DFT results

1. Ru(0001) slab with an ordered (2×2) overlayer of O adatoms in threefold hcp positions (¼ monolayer), surface Ru atom (bonded to 9 Ru, and to N of the adsorbate; 1.1 Å below the adsorbate-free surface's top heavy atom; one of 2 alike) beside intact adsorbed Zr(NMe2)4, at a coverage of 0.99/nm²: r2SCAN+rVV10 shortest Ru-Ru bond distance 2.65 Å, maximum Ru–Ru bond length 2.76 Å, length of the Ru-N bond to the adsorbed species 2.24 Å